First-principles data

hexagonal Na-Au-Ga compound Na5Au10Ga16 in P63/m, (0001) surface by r²SCAN (remark: perhaps lowered by a distortion) => specific surface energy 0.8 J/m²
monoclinic Ag2CdGeSe2Te2 in C2, (101) surface by r²SCAN => specific surface energy 0.3 J/m²
orthorhombic zirconium molybdenum nitride Zr3MoN6 in Cmc21, (110) surface by r²SCAN => specific surface energy 1.0 J/m²
Ba2CaIrO6 in Fm-3m, (111) surface by r²SCAN => specific surface energy 1.2 J/m²
CaSnO3 in I4/mcm, (110) surface by r²SCAN => specific surface energy 1.2 J/m²
monoclinic Cu2GeHgS2Se2 in C2, (100) surface by r²SCAN => specific surface energy 0.3 J/m²
monoclinic La-Rh-Au compound La2RhAu in P21/m, (100) surface by r²SCAN => specific surface energy 0.8 J/m²
monoclinic calcium aluminum oxide Ca11Al14O32 in C2, (10-1) surface by r²SCAN (remark: perhaps lowered by a distortion) => specific surface energy 1.7 J/m²
TaV2N3 in C2/m, (010) surface by r²SCAN (remark: perhaps lowered by a distortion) => specific surface energy 1.6 J/m²
eta-diiron carbide, (110) surface by r²SCAN => specific surface energy 2.0 J/m²
trigonal Sc-Pt-Cu compound Sc3PtCu2 in P-3m1, (0001) surface by r²SCAN => specific surface energy 1.4 J/m²
orthorhombic titanium vanadium boride TiVB3 in Cmcm, (170) surface by r²SCAN => specific surface energy 3.5 J/m²